We ran r²SCAN on CuCa$_{2}$SrSi$_{2}$O$_{8}$ [P$\bar{3}$m1] and found that its electronic density of states near the Fermi level (within about 0.4 eV) is 0.182 states/eV per atom, its near-E$_{F}$ spin polarization is -100 % and its largest on-site spin moment is 0.731 μ_B.

When Al$_{3}$RuHf$_{2}$ [P6$_{3}$/mmc] (+3.6% [11$\bar{2}$0] uniaxial strain) is calculated with WC, the electronic density of states near the Fermi level (within about 0.4 eV) is 0.765 states/eV per atom.

When Ni$_{2}$CrS$_{4}$ [P$\bar{1}$] is calculated with GGA-PBEsol (remark: not the ground state), the electronic density of states near the Fermi level (within about 0.4 eV) is 0.618 states/eV per atom and the largest on-site spin moment is 1.749 μ_B.

We ran r2SCAN+D3(BJ) on C$_{10}$H$_{6}$Br$_{2}$AgI$_{4}$N$_{2}$ [P$\bar{1}$] (at 1 GPa) (remark: doubtful: the average over energy may be far from the value at the Fermi level itself, and can even change the other way) and found that its electronic density of states near the Fermi level (within about 0.4 eV) is 0.114 states/eV per atom.